Calculated properties

| Crystal | Method | net magnetic moment μ [μB per atom] | measured |
|---|---|---|---|
| L12 Pd$_{3}$Fe | r2SCAN+rVV10 | 1.10 | saturation moment per atom 1.09 μB (Cu3Au type, 0 K, ordered state) |